Simulation summary

## W2CrMoO12 [Cm], 2D sheet, 2-layer stack
r2SCAN+rVV10 results
remark: doubtful
ionisation energy: 7.59 eV

## TaMoN2 [P-3m1], S substituting for N, 1 in 18
DFT (PBEsol) results
energy of substitution: 2.06 eV